Simulation summary

formula; functional; remark; result
PbO/MoS2 vdW heterojunction; r2SCAN+rVV10; -; "interlayer binding energy per unit area 14.2 meV/Å²; interface spacing 3.53 angstrom; interface dipole (ID) -0.310 eV"
PbO/SnSb2Te4 vdW heterojunction; r2SCAN+rVV10; -; "interlayer binding energy per unit area 12.8 meV/Å²; interface spacing 3.66 angstrom"
WTeSe/Mo0.75W0.25Se2 vdW heterojunction; r2SCAN+rVV10; -; "interlayer binding energy per unit area 17.4 meV/Å²; interface spacing 3.52 angstrom; interface dipole (ID) -0.00164 eV"
Mg(OH)2/MoS2 vdW heterojunction; r2SCAN+rVV10; -; "interlayer binding energy per unit area 15.2 meV/Å²; interface spacing 2.40 angstrom; interface dipole (ID) -0.190 eV"
ZrSeS/MoTeS vdW heterojunction; r2SCAN+rVV10; -; "interlayer binding energy per unit area 15.5 meV/Å²; interface spacing 3.30 angstrom; interface dipole (ID) 0.00116 eV"
HfSeS/ZrS2 vdW heterojunction; r2SCAN+rVV10; -; "interlayer binding energy per unit area 13.6 meV/Å²; interface spacing 3.32 angstrom; interface dipole (ID) -0.0313 eV"
PtTeSe/Mo0.75W0.25Te2 vdW heterojunction; r2SCAN+rVV10; -; "interlayer binding energy per unit area 16.8 meV/Å²; interface spacing 3.57 angstrom; interface dipole (ID) 0.328 eV"
LaOI/SnS vdW heterojunction; r2SCAN+rVV10; -; "interlayer binding energy per unit area 12.7 meV/Å²; interface spacing 3.64 angstrom; interface dipole (ID) -0.139 eV"
BiOCl/BiClTe vdW heterojunction; r2SCAN+rVV10; -; "interlayer binding energy per unit area 10.7 meV/Å²; interface spacing 3.49 angstrom; interface dipole (ID) -0.0382 eV"
Mo0.5W0.5Te2/SnSe2 vdW heterojunction; r2SCAN+rVV10; unreliable, as it has next to no gap; "interlayer binding energy per unit area 15.3 meV/Å²; interface spacing 3.66 angstrom; interface dipole (ID) -0.354 eV"
ZrNI/PtO2 vdW heterojunction; r2SCAN+rVV10; unreliable, as it has next to no gap; "interlayer binding energy per unit area 16.9 meV/Å²; interface spacing 3.10 angstrom"
HfSe2/Mo0.75W0.25S2 vdW heterojunction; r2SCAN+rVV10; -; "interlayer binding energy per unit area 15.6 meV/Å²; interface spacing 3.44 angstrom; interface dipole (ID) -0.00551 eV"
WS2/HgI2 vdW heterojunction; r2SCAN+rVV10; -; "interlayer binding energy per unit area 11.4 meV/Å²; interface spacing 3.54 angstrom; interface dipole (ID) 0.00117 eV"
WSe2/HgI2 vdW heterojunction; r2SCAN+rVV10; -; "interlayer binding energy per unit area 11.4 meV/Å²; interface spacing 3.62 angstrom; interface dipole (ID) -0.0351 eV"
MoSi2N4 on MoSeS; r2SCAN+rVV10; -; "interlayer binding energy per unit area 19.2 meV/Å²; interface spacing 3.28 angstrom; interface dipole (ID) -0.153 eV"
PtSSe/SnSb2Te4 vdW heterojunction; r2SCAN+rVV10; -; "interlayer binding energy per unit area 15.3 meV/Å²; interface spacing 3.46 angstrom; interface dipole (ID) 0.158 eV"
WTeS/PtTe2 vdW heterojunction; r2SCAN+rVV10; -; "interlayer binding energy per unit area 16.3 meV/Å²; interface spacing 3.52 angstrom; interface dipole (ID) 0.137 eV"
SrFI/CdI2 vdW heterojunction; r2SCAN+rVV10; -; "interlayer binding energy per unit area 8.64 meV/Å²; interface spacing 3.85 angstrom; interface dipole (ID) -0.0102 eV"
HfSe2/MgPSe3 vdW heterojunction; r2SCAN+rVV10; -; "interlayer binding energy per unit area 12.8 meV/Å²; interface spacing 3.55 angstrom; interface dipole (ID) 0.0846 eV"
PtSTe/WTeS vdW heterojunction; r2SCAN+rVV10; -; "interlayer binding energy per unit area 16.4 meV/Å²; interface spacing 3.64 angstrom; interface dipole (ID) -0.159 eV"
In2Se3-tet/WTe2 vdW heterojunction; r2SCAN+rVV10; -; "interlayer binding energy per unit area 14.5 meV/Å²; interface spacing 3.70 angstrom; interface dipole (ID) 0.0738 eV"
PtSSe/GaSe vdW heterojunction; r2SCAN+rVV10; -; "interlayer binding energy per unit area 13.1 meV/Å²; interface spacing 3.57 angstrom; interface dipole (ID) 0.0707 eV"
ZrSe2/ZrS2 vdW heterojunction; r2SCAN+rVV10; -; "interlayer binding energy per unit area 13.7 meV/Å²; interface spacing 3.33 angstrom; interface dipole (ID) -0.0156 eV"
BN on MoS2; r2SCAN+rVV10; -; "interlayer binding energy per unit area 17.6 meV/Å²; interface spacing 3.39 angstrom; interface dipole (ID) -0.170 eV"